Computed values

## orthorhombic KNa₂BO₃ (Pmmn, #59)
r2SCAN results
root-mean-square displacement of potassium atoms along a at 298 K: 0.129 Å
rms displacement of K along the b axis at 298 K: 0.153 Å
rms thermal displacement of K atoms parallel to c at 298 K: 0.126 Å
root-mean-square displacement of sodium atoms along a at 298 K: 0.111 Å
rms displacement of Na along the b axis at 298 K: 0.120 Å
rms thermal displacement of Na atoms parallel to c at 298 K: 0.111 Å

## orthorhombic ZrGeSe₃S (Cmc2₁, #36)
r2SCAN+rVV10 results
root-mean-square displacement of selenium atoms along a at 298 K: 0.092 Å
rms displacement of Se along the b axis at 298 K: 0.105 Å
rms thermal displacement of Se atoms parallel to c at 298 K: 0.110 Å
root-mean-square displacement of sulfur atoms along a at 298 K: 0.104 Å
rms displacement of S along the b axis at 298 K: 0.126 Å
rms thermal displacement of S atoms parallel to c at 298 K: 0.103 Å